Calculated properties

Formula, Space group, Functional, Atomic volume [Å³/atom]
Al2NP, "P3m1, #156", r²SCAN, 15
ordered In0.5Ga0.5P0.5Sb0.5, "P3m1, #156", GGA-PBEsol, 27